DFT results

Mg4CdZnS6 in P2/m, at 8 GPa by TASK -> hole effective mass (harmonic mean over directions) 0.749 m_0
CF3I in Cmce by r2SCAN+rVV10 -> hole effective mass (harmonic mean over directions) 1.699 m_0